First-principles data

## Pt5Ni, (010) surface slab, ≈12-Å-thick layer
DFT-PBEsol results
net magnetic moment μ: 0.24 Bohr magnetons per atom

## Rb2AgBiCl6 in I4/m, tetragonal
DFT-HSE06 results
cell parameter a: 7.468 Å
unit-cell parameter c: 11.08 Å
mass density: 3.764 g/cc
average nearest-neighbor distance ⟨dNN⟩: 2.852 Å
minimum interatomic distance: 2.710 Å

## Sr5MgZn2 in Fmmm, orthorhombic
r2SCAN+SOC results
DOS within ~0.4 eV of EF: 1.065 states/eV per atom

## (100) PdAg5 surface in Cmmm, orthorhombic, 8.1-Å-thick slab
DFT-r2SCAN results
theoretical VBM–CBM gap: 0.00 eV

## SrNi2F6 in P-31m, (11-20) surface, 5.2 Å film
DFT-HSE06 results
IP: 8.45 eV

## Mg5Rh4Ga2 in P-1
DFT-HSE06 results
remark: doubtful: it includes the strain energy of another functional's geometry
formation energy from the elements: -0.67 eV per atom

## VRh2Ga in I4/mmm, tetragonal, Fe_Rh, 1-in-16 replacement
DFT-r2SCAN results
cell parameter a: 3.959 Å
unit-cell parameter c: 6.898 Å
average distance from the impurity site to the 12 nearest atoms: 2.666 Å
atomic volume change ΔΩ/Ω0: -0.465 %

## Mg2Pb3S3Se2 in Cm, monoclinic, neutral Vac_S (site 1 of 3), 30-atom supercell, elemental reference states
DFT (LDA) results
remark: doubtful: it includes the strain energy of another functional's geometry
E_form: 3.05 eV

## CsFeS2O8 in P-3, trigonal
DFT-r2SCAN results
remark: not the ground state
highest spin magnetic moment among all atomic sites: 4.124 μB

## In4AlAsSb4 in P1, Cd substituting for In (site 2 of 4), 1 in 12
DFT-HSE06 results
remark: doubtful
substitution energy E_sub: 0.81 eV

## (010) HfRh6Al5 surface in Cmmm, orthorhombic, 6.3-Å-thick slab
DFT-HSE06 results
remark: doubtful: it includes the strain energy of another functional's geometry
surface energy per unit area: 2.06 J m⁻²

## Sb4S2SeTe3 in Cm, monoclinic, two-dimensional structure, 3 layers thick
DFT (LDA) results
remark: doubtful
work function Φ: 6.07 eV

## (110) Ba3SrCa2 surface in P4/mmm, tetragonal, 13.2-Å-thick slab
WC results
work function Φ: 1.04 eV

## TbRh2Ge2 in I4/mmm
MVS results
DOS within ~0.2 eV of EF: 0.532 states/eV per atom
spin polarisation near the Fermi level: -5.62 %
highest spin magnetic moment among all atomic sites: 5.923 μB
observed: ordered moment 9.4 μB (for Tb)

## (100) Hg2Zn3S2Te3 surface in Imm2, orthorhombic, 8.4-Å-thick slab
DFT-PBEsol results
surface energy per unit area: 0.22 J m⁻²

## Ti4Zn2AlGa5 in Cm, monoclinic
DFT-PBEsol results
DOS within ~0.4 eV of EF: 0.452 states/eV per atom
energy relative to the composition-weighted average of Ti2ZnAl3 and Ti2ZnGa3 in their Cmmm forms: -2.235 meV atom⁻¹